According to r²SCAN molecular dynamics, the recoil ejection of N from the surface of bare β-Mo2N(001) (kick along the outward normal to the N atom, which has 5 N-Mo bonds to the surface and is outermost, 1.44 nm² cell at 0 K) (remark: not checked against measurements) has an estimated outward kinetic energy of the ejected N atom after a recoil of 8.748 eV of 0.22 eV and an estimated outward kinetic energy of the ejected N atom after a recoil of 11.86 eV of 3.45 eV.